Computed values

ZrGeO4 (No. 12), (1 0 0) surface plane, 16.9 Å film / HSE06@PBE / electron affinity 2.81 eV